Task: estimate the DFT (r2SCAN) result for AgCrTiS4 in No. 10.
Answer: volume per atom 18.9 Å3/atom